Compound & Space group & Case & Method & Remark & Formation energy [eV/atom] \\
\hline
Ta₃NbNi₁₆Al₄ & P4̄3m, no. 215 & - & HSE & - & -0.23 \\
Ti12Sn3Pb & Imm2 & - & r2SCAN+rVV10 & - & -0.31 \\
LiCaGaF₆ & P312, no. 149 & - & PBEsol+D3(BJ) & doubtful: it includes the strain energy of another functional's geometry & -3.18 \\
InSe₃ & P1, no. 1 & - & rVV10 & - & -0.24 \\
ZrTiI5Br & Cm & - & r2SCAN+D3(BJ) & - & -1.38 \\
Si4SeS3 & C2 & - & LDA & doubtful: it relaxed to a cell whose proportions differ from the given one's by over 8% & -0.37 \\
Nb₂IrSi₂ & P4/mbm, no. 127 & - & GGA-PBEsol & - & -0.73 \\
In₂Sn₂O₇ & C2/m, no. 12 & - & HSE & - & -1.56 \\
Au₃GeSb & P1̄, no. 2 & - & HSE & doubtful: it includes the strain energy of another functional's geometry & 0.07 \\
TaNb2As & I-4 & - & r²SCAN & - & -0.47 \\
Co₆Ga₄SnGe₃ & C2, no. 5 & - & GGA-PBEsol & doubtful: it relaxed to a cell whose proportions differ from the given one's by over 8% & -0.23 \\
HfTe & P4/nmm & sheet, 1 layer & HSE06+D3(BJ) & doubtful: it includes the strain energy of another functional's geometry & -0.62 \\
In4GaAs4Sb & Imm2 & - & r²SCAN & - & -0.33 \\
ScBi₃O₆ & P2₁/c, no. 14 & - & SevenNet-l3i5 (machine-learned potential) & - & -1.75 \\
BeZnSi2As4 & I-4 & - & HSE & - & -0.29 \\
YSc₃Al₄ & Im3̄m, no. 229 & - & LDA & doubtful: it includes the strain energy of another functional's geometry & -0.44 \\